Computed values

PET-OMAD-S (machine-learned potential) gives Ti6Al2As [P-62m] a formation energy per atom of -0.47 eV per atom.

HSE06 gives CaLaZn4 [Imm2] a formation energy per atom of -0.33 eV per atom.